Calculations on the third transition state in the aqueous oxidation of the In-N bond of In(OH)2(H2O)-NH2 (a cluster model of InN) by Br2 (3 further explicit waters, etchant at 1 mol/L, multistep oxidation; at this point: In-Br forms) with ωB97M-V/SMD//B3LYP-D4 yield a In-N Wiberg bond order (bond to the leaving group) of 0.29, an intrinsic atomic orbital charge on the central In of 1.50 e, an intrinsic atomic orbital charge on the leaving N of -0.69 e and a In-Br Wiberg bond order (forming bond) of 0.22.
Calculations on the aqueous equilibrium [Ni(H2O)6]²⁺ + C2H4O7P2⁴⁻ ⇌ [Ni(C2H4O7P2)(H2O)4]²⁻ + 2 H2O (ligand, in any protonation state: 1-hydroxyethane-1,1-diphosphonate) with ωB97M-V/SMD//B3LYP-D4 with no outer waters (remark: this method missed its lab check; the method's mean absolute error on like measurements is 8.1 log units) yield a log10 of the binding constant at 25 °C of 29.6 and a standard Gibbs energy of reaction at 25 °C of -168.8 kJ/mol.
Calculations on wurtzite GaN doped with 25% Sc on the cation sites ((0001) epitaxial film, biaxial strain of -3%, alloy modelled by one Ga36Sc12N48 SQS, spatially uniform P reversal passing through hexagonal BN-like layers) with DFT (PBEsol) (remark: not checked against measurements) yield a switching barrier of 532.6 meV per formula unit and an energy of the reversed state relative to the start, with the dopants left in place of 1.0 meV per formula unit.
With HSE06 at r²SCAN's lattice, we obtain for Si-site B next to a H interstitial (B_Si–H_i) in quartz (SiO2) in P3221 (q = 0, point group C1) a bond length H-O (at the defect) of 0.964 Å, a distance H···O (to the nearest acceptor that the defect's H faces) of 2.244 Å and a mean distance from B to 3 O neighbours (for the defect's B) of 1.367 Å.
Calculations on RhCl on Si-precovered Rh(111) (15.9 Si/nm²) (supercell area of 1.01 nm²) with rev-vdW-DF2 yield a net Bader charge on the adsorbate of -1.24 e, a work function change on adsorption of 0.66 eV and a highest harmonic wavenumber of the adsorbate of 367 cm-1.
With transition-state theory on optB88-vdW//r²SCAN+rVV10 (no better than guessing on published processes), we obtain for the initial uptake of isopropoxodimethylaluminium after the inhibitor acetylacetone (enol) (100 Pa; a full layer wherever it stays) on bare Cu(111) versus amorphous SiO2 with 4.1 OH per nm² (precursor at 10 Pa) (remark: r2SCAN+rVV10 missed its lab check on sticking probabilities; first steps on ideal surfaces, not a film's selectivity; one patch of a glass that a learned potential made; the reference surface relaxed to a lower form; the slab has a lower form; this approach missed its lab check on selectivity; uptake on Cu(111) is rough; uptake on SiO2 may be too high) a log10 of the uptake rate on Cu(111) over that on SiO2 (150 °C) of -0.1 and a log10 of the uptake rate on Cu(111) over that on SiO2 (250 °C) of -0.6.
With DFT (r2SCAN), we obtain for an O atom (bonded to 2 In, 1 Ga and 1 Zn at 1.89 to 2.20 Å) in amorphous form of InGaZnO4 (quenched structure 4, no defects) (remark: such values missed their lab check; a learned potential made the glass) a quadrupole coupling C_Q of ¹⁷O of 2.26 MHz and a field-gradient asymmetry η of 0.40.
With RPBE//r²SCAN+rVV10, we obtain for the reaction Al(acac)2* + F* + Hacac(g) → Al(acac)3* + HF(g) at a top Al atom (originally bonded to 2 O and 2 F) on amorphous-phase Al2O3, θ(F) = 7.2 nm⁻² (1.11 nm² supercell) (remark: not checked against measurements; a state may be metastable; crowded by its periodic images; one patch of a glass that a learned potential made; the surface is metastable, as it has a lower form) a reaction energy of the ligand's uptake of 0.70 eV.
With PBEsol at r²SCAN's lattice, we obtain for a H interstitial next to a H interstitial (H_i–H_i) in tetragonal HfSiO4 in I41/amd (charge 0, C2 symmetry, local vibrational mode: the 2nd highest of 2, mainly a rattling of the whole H2 molecule) a harmonic wavenumber of 1165 cm-1.
Calculations on SiI4 adsorbed on Ru/Si-terminated CsCl-type RuSi(110) with rev-vdW-DF2 (remark: this method missed its lab check on binding energies; a pose with a barely broken bond is lower; some starts fell apart, so it may be short-lived) yield a harmonic free energy of adsorption at 10 Pa (200 °C) of -0.03 eV, a harmonic free energy of adsorption at 10 Pa (300 °C) of 0.23 eV and a harmonic free energy of adsorption at 10 Pa (400 °C) of 0.49 eV.
With PBE0-D3(BJ), we obtain for the gas-phase reaction Co(CO)2(NO)(PMe3) → Co(CO)2(NO) + PMe3 a Co-P distance to the leaving ligand in the reactant of 2.184 Å, a total Wiberg-Mayer bond order to the leaving ligand of 0.38, a relaxed force constant of the bond that breaks of 143 N/m, a Bader charge on the leaving ligand in the reactant of 0.28 e and an electronic dissociation energy to unrelaxed fragments of 200 kJ/mol.
With HSE06 (relaxed in HSE06), we obtain for interstitial O in non-crystalline In-Zn oxide of metal ratio In:Zn = 1:3 (at a site where it rests at charge 0 as a peroxide ion, with O bonded to Zn at 2.12 Å, In at 2.16 Å, and O bonded to Zn at 1.99 Å, Zn at 2.04 Å, Zn at 2.13 Å) (remark: a learned potential made the glass; not checked against measurements, and a related check on crystals missed; the RPA puts such levels lower in energy; one site in one model) a transition level below conduction band (0/-2) of 0.67 eV.
Calculations on O-site P (P_O) in rutile GeO2 in P42/mnm (growth conditions Δμ_P = 0 eV and Δμ_O = 0 eV, measured from the elemental solids or gases) with r²SCAN with HSE06 band edges (remark: an unsure finite-size correction; not checked against measurements) yield a formation energy with Fermi level at valence band top (charge +5) of -3.70 eV, a formation energy with Fermi level at valence band top (charge +4) of -1.26 eV and a formation energy with Fermi level at valence band top (charge +3) of 0.07 eV.
Calculations on CHCHCH(ads) → C2H2(ads) + CH(ads) on PtSi(011) with Si termination, axes b < a < c with optB88-vdW//rev-vdW-DF2 (remark: the same calculation in rev-vdW-DF2 missed its lab check; the surface itself rearranges) yield an activation barrier from the adsorbed reactant of 2.43 eV.
With HSE06 on r²SCAN geometries, we obtain for a Ga atom (bonded to 4 O; 2.65 Å from the defect) at interstitial H (charge -1; as a hydroxyl; nearest metals Ga at 2.5 Å, Ga at 2.7 Å, In at 2.8 Å, In at 3.0 Å and Ga at 3.2 Å) in amorphous multicomponent oxide with In, Ga and Zn cations in a mole ratio of 2:3:1 (remark: such values missed their lab check; a learned potential made the glass; it may ionize in a larger cell; metals trap two of the electrons, and in HSE06 such forms are almost never as stable as charge +1) a quadrupole coupling C_Q of ⁷¹Ga of 16.8 MHz.
With ωB97M-V//ωB97X-D3(BJ), we obtain for the dissociative attachment of a free electron to GeOBr2 (gas phase, products GeBr2⁻ and O) (remark: not checked against measurements) a thermochemical threshold energy at 0 K of 1.62 eV.
With r²SCAN on r²SCAN+rVV10 geometries, we obtain for Mo-site-doped 2H-MoS2 (P63/mmc) with an atomic ratio V/(Mo + V) of 2% (3.7×10²⁰ cm⁻³) (bulk layered compound, periodic impurities in the neutral charge state, lattice vectors from r2SCAN+rVV10 before doping, SOC off) (remark: the same calculation in HSE06 missed its lab check) a calculated change in the band gap (undoped host with as many holes in jellium) of 0.004 eV, an optical effective mass (undoped host with as many holes in jellium) of 0.787 m_e and a unscreened plasma energy (undoped host with as many holes in jellium) of 0.804 eV.
With HSE06 ΔSCF on r²SCAN geometries, we obtain for a substitutional As impurity next to an O interstitial (As_Ge–O_i) in diamond-cubic Ge (at the measured lattice, charge +1, atom: Ge with 1 O at 1.78 Å, 2 Ge at 2.43 to 2.44 Å and 1 As at 2.46 Å, 1.8 Å from the defect) (remark: such values missed their lab check; one k-point can split like atoms by about 0.3 eV; it made Ge-O's shifts about four times too small) a core-level Ge 2p binding-energy shift (relative to the perfect crystal) of 0.82 eV.
Calculations on an O atom (bonded to 3 In; to 4 In without the defect; 2.84 Å from the defect) at an O vacancy (charge +2; the missing O was bonded to 3 In and 1 Zn; nearest metals In at 2.4 Å, In at 2.5 Å, In at 2.6 Å, Zn at 2.8 Å and In at 3.5 Å) in amorphous multicomponent oxide with In, Ga and Zn cations in a mole ratio of 3:1:2 with DFT (r2SCAN) (remark: such values missed their lab check; a learned potential made the glass) yield a quadrupole coupling C_Q of ¹⁷O of 2.95 MHz and a field-gradient asymmetry η of 0.37.
Calculations on a Si vacancy (V_Si) in Si-I (charge +1, spin 1/2, about D2d symmetry, nucleus: Si with 4 Si at 2.35 to 2.39 Å, 3.9 Å from the atom with the most spin, mean of 8 alike) with hybrid DFT (HSE06) (remark: the ground state is unsure; may not be the lowest state of this charge; not fully relaxed; not the lowest state that a search found) yield a net spin on the atom (in its Voronoi cell) of 0.015 electrons, a net s spin on the atom (in its PAW sphere) of 0.001 electrons and a net p spin on the atom (in its PAW sphere) of 0.006 electrons.
Calculations on antipolar orthorhombic (Pbca) ZrO2 with Mg on 3.12% of the cation sites and compensating vacancies on 1.56% of the O sites (clamped to the polar phase's (111) plane at -3% biaxial strain, in its own lowest orientation, one quasi-random Zr31MgO63 cell) with r²SCAN+rVV10 yield a volume per cation site of 32.64 Å³ and a mean in-plane stress (positive if tensile) of -11.2 GPa.
With r²SCAN+rVV10, we obtain for Mg-doped tetragonal (P42/nmc) Hf0.5Zr0.5O2 with Mg on 3.12% of cation sites and compensating vacancies on 1.56% of O sites (epitaxially strained to the (111) plane of the polar phase at -1% biaxial strain, in its own lowest-energy orientation, single Zr16Hf15MgO63 SQS) (remark: the tetragonal cell is distorted, and is tetragonal only on average) a mean Bader charge of Mg of 1.77 e, a mean Bader charge of Hf of 2.73 e, a mean Bader charge of Zr of 2.69 e and a mean Bader charge of O of -1.36 e.
With HSE06 on r²SCAN geometries, we obtain for an In atom (bonded to 6 O at 2.11 to 2.23 Å) in amorphous multicomponent oxide with In, Ga and Zn cations in a mole ratio of 4:2:3 (quenched structure 6, no defects) (remark: such values missed their lab check, which had only other elements; a learned potential made the glass) a quadrupole coupling C_Q of ¹¹⁵In of -117 MHz.
With PBE0-D3(BJ), we obtain for the gas-phase reaction Al(CH3)Cl2 → Al(CH3)Cl + Cl (remark: not checked against measurements) a reaction enthalpy at 298 K of 483.7 kJ/mol and a reaction entropy at 298 K and 1 bar of 140 J/(mol K).